antiparallel bilayer of H-WTe2 on SnS2 in AbC CbC stacking, sites labeled bottom to top, uppercase for anions and lowercase for cations, strained to the same lattice parameter; HSE06-D3(BJ) on r2SCAN+rVV10 geometries (remark: not checked against measurements; rough, as the gap is nearly or fully closed; sensitive to the layer spacing, which this method didn't relax); energy relative to AbC AcA stacking: 154.25 meV per unit cell